Compound & Space group & Functional & Result \\
\hline
rhombohedral Sc$_2$Se$_2$S & No. 166 & rev-vdW-DF2 & crystallographic density D$_x$ 4.11 g/cc; energy above the convex hull of competing phases 64 meV per atom \\
tetragonal ScTaGe & No. 129 & r2SCAN+rVV10 & crystallographic density D$_x$ 8.80 g/cc; energy above the convex hull of competing phases -1 meV per atom; cohesion energy 6.22 eV atom⁻¹; D(E$_F$) 0.44 per eV per atom \\